Computed values

[rev-vdW-DF2] the reaction BHBr2* → BHBr* + Br* on Mo(321): B-Br bond length in the transition state (breaking bond) = 2.35 Å, transition-state imaginary-mode wavenumber with immobile slab atoms, sign dropped = 95 cm-1, net adsorbate charge at the transition state from Bader analysis = -0.94 e, zero-point vibrational energy correction to the forward reaction barrier = -0.01 eV